DFT results

- MgSi$_{2}$Sr (Pnma, orthorhombic): r²SCAN net magnetization 0.00 μ_B/atom